| Crystal | Case | Method | Remark | Result |
|---|---|---|---|---|
| ferroelectric orthorhombic O2Zr | Ni_i center | HSE06 | a lower state may be missing; less sure for a partly filled d or f shell; the host's gap may be too narrow; this method missed its lab check | (3+/4+) level relative to the valence band maximum 0.61 eV; (3+/4+) level's depth below the conduction band minimum 4.92 eV; (2+/3+) level relative to the valence band maximum 0.85 eV; (2+/3+) level's depth below the conduction band minimum 4.68 eV; (1+/2+) level relative to the valence band maximum 2.87 eV; (1+/2+) level's depth below the conduction band minimum 2.66 eV |
| Mo(PF)F* dissociation into MoF* and PF* on Mo(110) | - | optB88-vdW//rev-vdW-DF2 | the same calculation in rev-vdW-DF2 missed its lab check | intrinsic activation energy of the surface step, from the adsorbed reactant 0.86 eV |
| O2 adsorbed on the (111) face of iridium with an existing adlayer of 1.2 EtCp/nm² | 1.61 nm² cell | rev-vdW-DF2 | this method missed its lab check on clean surfaces | surface binding energy of the adsorbate, Eb (negative if bound) -1.74 eV |
| clean (111) surface of platinum | one impact of a neutral 4 eV Xe atom, incident at 45° from the normal, on a line that passes 1.37 Å from Pt at the top and 0.74 Å from Pt at the top, slab at 0 K | r2SCAN molecular dynamics | not checked against measurements; one trajectory, not a mean | number of ruptured substrate bonds in the final configuration 0.00 |
| amorphous HfO2 with 6.7×10¹⁴ OH/cm² | tetrakis(tert-butoxo)hafnium adsorbed on a full inhibitor layer of acetic acid (bound by AcOH + OH* → C2H3O2* + H2O; 6.7 per nm²), 1.19 nm² cell | transition-state theory on r2SCAN+rVV10 | not checked against measurements; crowded by its periodic images; one patch of a glass that a learned potential made; with estimated vibrations | Ea(molecular desorption, 250 °C) in the Arrhenius rate law 1.28 eV; log10 A (s⁻¹), molecular desorption, 250 °C 25.2; log10 of the rate coefficient for molecular desorption in s⁻¹ at 150 °C 9.9; log10 of the rate coefficient for molecular desorption in s⁻¹ at 250 °C 12.8 |
| α-cristobalite SiO2(101) with single silanols (one OH per surface Si) at 4.9 per nm² | reaction O-H* + SiHCl3 → O-SiHCl2* + HCl (first ligand exchange), 1.63 nm² cell | ωB97M-V//r2SCAN+rVV10 with a CCSD(T) cluster correction | not checked against measurements | adsorption energy prior to reaction, negative for binding -0.45 eV; reaction energy ΔE, separated reactants → separated products -0.49 eV; reaction energy excluding product desorption (separated reactants to adsorbed products) -0.82 eV; desorption energy of the gas-phase product 0.33 eV |
| bare NiSi(010), in the setting Pnma, whose b is the shortest axis | Cl atom (bonded to Si of the surface) of reacted SiCl2 (split into ClSi (on Ni and Si) and Cl (on Si)), coverage 0.89 per nm² | r2SCAN on r2SCAN+rVV10 geometries | the thin slab distorts; the surface is metastable, as it has a lower form; other products may be lower | ground-state partial charge on Cl from Bader analysis -0.76 e; Cl Bader charge (core-hole state, incl. hole charge) -0.08 e; adsorbate's uptake of Bader electrons in response to core ionisation (overstates the charge transfer) 0.44 |
| 4-layer stack of InSe in AbbA CaaC AbbA BccB stacking | sites lettered from the bottom, anions in capitals | HSE06 on r2SCAN+rVV10 geometries | not checked against measurements | layer 1 contribution to the CBM (layers counted from the bottom) 19 %; layer 2 contribution to the CBM (layers counted from the bottom) 29 %; layer 3 contribution to the CBM (layers counted from the bottom) 31 %; layer 4 contribution to the CBM (layers counted from the bottom) 20 % |
| [Fe(H2O)6]³⁺(aq) + C3H5NO2S²⁻(aq) ⇌ [Fe(C3H5NO2S)(H2O)3]⁺(aq) + 3 H2O | ligand, in any protonation state: L-cysteinate | ωB97M-V/SMD//B3LYP-D4 with no outer waters | this method missed its lab check; the method's mean absolute error on like measurements is 8.1 log units; a ligand is largely a radical, so the oxidation state is only formal | log10 of the stability constant at 25 °C 44.6; standard-state reaction Gibbs free energy (25 °C) -254.4 kJ mol⁻¹ |
| outward diffusion of O at the Ru(0001) surface | 1.7 O atoms/nm², from its most stable site 2.15 to 4.3 Å deep to that up to 2.15 Å deep | RPBE on rescaled rev-vdW-DF2 geometries | - | overall barrier height excluding zero-point energy 1.87 eV |
| GaEt3 adsorbed on Si(100)-(2×1), with one Cl on each dimer atom | coverage 0.85 per nm², intact | rev-vdW-DF2//r2SCAN+rVV10 | not checked against measurements; at best metastable, as a reacted form is lower in r2SCAN+rVV10 | adsorption energy, negative when adsorption is favourable -0.49 eV |
| F-transfer step from adsorbed BH2F to the Rh(111) surface, BH2F* → BH2* + F* | - | harmonic transition-state theory on rev-vdW-DF2 | this method missed its lab check on barriers; the path may rise further; only an estimate, as no saddle converged | log10 of the forward rate constant in s⁻¹ at 200 °C 12.2; log10 of the forward rate constant in s⁻¹ at 300 °C 12.2; log10 of the forward rate constant in s⁻¹ at 400 °C 12.2; log10 of the backward rate constant in site⁻¹ s⁻¹ at 300 °C and unit coverages 8.6; log10 of the reaction probability per gas-surface collision at 300 °C -0.8 |